non-crystalline Al2O3 with 7.2 surface OH groups per square nanometer, reaction MoF6 → MoF5* + F* at a full inhibitor layer of ethanol (bound by EtOH + OH* → C2H5O* + H2O; 5.4 per nm²), 10 Pa gas pressure, 1.11 nm² cell by transition-state theory on HSE06-D3(BJ)//r²SCAN+rVV10 (remark: not checked against measurements; one patch of a glass that a learned potential made; the product can fall back, so it assumes a further step that takes 1 s; the slab has a lower form; with estimated vibrations) => common logarithm of the net per-site reaction rate in s⁻¹ at 250 °C, competition from other reactions ignored -17.3, common logarithm of the net per-site reaction rate in s⁻¹ at 400 °C, competition from other reactions ignored -16.3, common logarithm of the net per-site reaction rate in s⁻¹ at 550 °C, competition from other reactions ignored -15.6
bare Ru(0001), reaction RuO4 → RuO3* + O* at a full inhibitor layer of butyl(dimethylamino)dimethylsilane (bound by SiMe2(nBu)(NMe2) → SiC8H20N* + ½ H2; 1.9 per nm²), less one molecule per cell,, 1.57 nm² cell, gas at 10 Pa by transition-state theory on r²SCAN+rVV10 (remark: not checked against measurements; an unconfirmed saddle; with estimated vibrations) => common logarithm of the net per-site reaction rate in s⁻¹ at 150 °C, competition from other reactions ignored 4.3, common logarithm of the net per-site reaction rate in s⁻¹ at 250 °C, competition from other reactions ignored 4.3, common logarithm of the net per-site reaction rate in s⁻¹ at 350 °C, competition from other reactions ignored 4.2
clean (111) surface of copper, reaction BuSH → SH* + C4H9* (BuSH = butanethiol), 10 Pa gas pressure, 0.88 nm² cell by transition-state theory on r²SCAN+rVV10 (remark: this method missed its lab check on sticking probabilities; the product can fall back, so it assumes a further step that takes 1 s; with estimated vibrations) => common logarithm of the net per-site reaction rate in s⁻¹ at 150 °C, competition from other reactions ignored 1.5, common logarithm of the net per-site reaction rate in s⁻¹ at 250 °C, competition from other reactions ignored -0.9, common logarithm of the net per-site reaction rate in s⁻¹ at 350 °C, competition from other reactions ignored -3.0, common logarithm of the net per-site reaction rate in s⁻¹ at 450 °C, competition from other reactions ignored -4.4
methyl-terminated amorphous SiO2 with residual OH (2.8 Si-CH3 and 1.4 OH per nm²), a model of SiOCH, reaction Hhfac → hfac* + H* (by O-H scission, opening one of the surface's Si-O bonds; Hhfac = hexafluoroacetylacetone (enol)), 10 Pa gas pressure, 1.45 nm² cell by transition-state theory on rev-vdW-DF2//r²SCAN+rVV10 (remark: this method missed its lab check on sticking probabilities; one patch of a glass that a learned potential made; the product can fall back, so it assumes a further step that takes 1 s; the slab may have a lower form; with estimated vibrations) => common logarithm of the net per-site reaction rate in s⁻¹ at 150 °C, competition from other reactions ignored -19.7, common logarithm of the net per-site reaction rate in s⁻¹ at 250 °C, competition from other reactions ignored -18.7, common logarithm of the net per-site reaction rate in s⁻¹ at 350 °C, competition from other reactions ignored -18.1, common logarithm of the net per-site reaction rate in s⁻¹ at 450 °C, competition from other reactions ignored -17.6
clean (110) surface of tungsten, reaction [C4H10O3P]H* + MoOCl4 → [C4H10O3P]MoOCl3* + HCl at a full inhibitor layer of butylphosphonic acid (bound by BuPO3H2 → PC4H10O3* + ½ H2; 5.4 per nm²), 10 Pa gas pressure, 1.48 nm² cell by transition-state theory on optB88-vdW//r²SCAN+rVV10 (remark: not checked against measurements; each molecule is taken to wait as the bound ion; from a constrained structure, not a true saddle; its electronic state is in doubt; the adsorbed precursor is ionized, so this holds only at about one per cell; the final products' energy is unknown; with estimated vibrations) => common logarithm of the net per-site reaction rate in s⁻¹ at 250 °C, competition from other reactions ignored -20.4, common logarithm of the net per-site reaction rate in s⁻¹ at 400 °C, competition from other reactions ignored -13.2, common logarithm of the net per-site reaction rate in s⁻¹ at 550 °C, competition from other reactions ignored -8.8
monoclinic ZrO2(-111), hydroxylated (4.5 bridging OH per nm²), reaction Ru(tmm)(CO)3 → Ru(tmm)(CO)2* + CO (Ru(tmm)(CO)3 = tricarbonyl(trimethylenemethane)ruthenium) at a full inhibitor layer of butanethiol (bound by BuSH + OH* → C4H9S* + H2O; 3.0 per nm²), 10 Pa gas pressure, 1.33 nm² cell by transition-state theory on r²SCAN+rVV10 (remark: not checked against measurements; a spectator ligand has slipped on or left its metal; an unconfirmed saddle; the separated products may be too high; with estimated vibrations) => common logarithm of the net per-site reaction rate in s⁻¹ at 150 °C, competition from other reactions ignored -14.9, common logarithm of the net per-site reaction rate in s⁻¹ at 250 °C, competition from other reactions ignored -12.0, common logarithm of the net per-site reaction rate in s⁻¹ at 350 °C, competition from other reactions ignored -10.1
amorphous HfO2 with 6.7 F per nm², reaction F* + aniline → NHPh* + HF, 1.19 nm² cell, gas at 10 Pa by transition-state theory on rev-vdW-DF2//r²SCAN+rVV10 (remark: this method missed its lab check on sticking probabilities; includes a rearrangement of the surface; one patch of a glass that a learned potential made; the slab has a lower form) => common logarithm of the net per-site reaction rate in s⁻¹ at 150 °C, competition from other reactions ignored -13.7, common logarithm of the net per-site reaction rate in s⁻¹ at 250 °C, competition from other reactions ignored -9.8, common logarithm of the net per-site reaction rate in s⁻¹ at 350 °C, competition from other reactions ignored -8.2, common logarithm of the net per-site reaction rate in s⁻¹ at 450 °C, competition from other reactions ignored -7.1
pristine TiN(100), reaction MoO2Cl2 → MoO2Cl2* (between the inhibitors) at a full inhibitor layer of benzotriazole (bound by benzotriazole → C6H4N3* + ½ H2; 5.0 per nm²), less one molecule per cell,, 10 Pa gas pressure, 1.78 nm² cell by transition-state theory on optB88-vdW//r²SCAN+rVV10 (remark: not checked against measurements; from a constrained structure, not a true saddle; its electronic state is in doubt; the top may be a constrained point on the way into the layer; with estimated vibrations) => common logarithm of the net per-site reaction rate in s⁻¹ at 250 °C, competition from other reactions ignored -8.1, common logarithm of the net per-site reaction rate in s⁻¹ at 400 °C, competition from other reactions ignored -6.7, common logarithm of the net per-site reaction rate in s⁻¹ at 550 °C, competition from other reactions ignored -5.7